RPBE//r2SCAN+rVV10 predicts that the reaction O-GeCl3* + H2O → O-GeCl2(OH)* + HCl (co-reactant's ligand exchange; following O-H* + GeCl4 → O-GeCl3* + HCl; the grafted Ge is bonded to one O of the surface) on α-cristobalite SiO2(101) surface with 4.9 single silanol groups/nm² (1.63 nm² surface cell) (remark: r2SCAN+rVV10 missed its lab check on barriers) has an E_a (from the adsorbed state) of 1.17 eV, an energy of the activated complex with the isolated reactants taken as zero of 0.78 eV and a back-reaction barrier from the surface-bound products of 0.77 eV. RPBE//r2SCAN+rVV10 predicts that the reaction AsH2C(CH3)3(g) → AsHC(CH3)3* + H* (dissociative adsorption) at two neighbouring top atoms (bare Si and bare Si) on otherwise H-terminated Si(111) (surface cell area 1.15 nm²) (remark: r2SCAN+rVV10 missed its lab check on barriers) has an activation barrier from the adsorbed state of 0.05 eV, a ΔE‡ measured from the infinitely separated reactants of -0.38 eV and a backward reaction barrier of 1.45 eV. r2SCAN+rVV10 gives the etch step (*N)2(*NH)TiF + HF(g) + H2O(g) → (*N)2TiF2···*NH2 + H2O(g) (HF adding across the Ti-N back bond (to *NH), with H2O as the proton's relay; Ti in place of the reacting Si atom) on NH2/NH-terminated β-Si3N4(0001) (6.0 NH2/nm², 6.0 NH/nm²) (1.50 nm² supercell) (remark: this method missed its lab check on barriers; a lower path may exist) an energy barrier from the adsorbed reactants to the transition state of 0.97 eV. RPBE//r2SCAN+rVV10 predicts that the etch step (*Ge)Si(OH)3 + H2O(g) → *GeH + Si(OH)4(g) (H2O breaking the last Si-Ge back bond) on H/Ge(111) at a coverage of one H on every top-layer Ge atom (1.25 nm² supercell) (remark: r2SCAN+rVV10 missed its lab check on barriers) has an energy barrier from the adsorbed reactants to the transition state of 1.18 eV, a transition-state energy minus the sum of the isolated reactant energies of 0.99 eV and an energy barrier for the back reaction from the adsorbed product complex of 1.72 eV.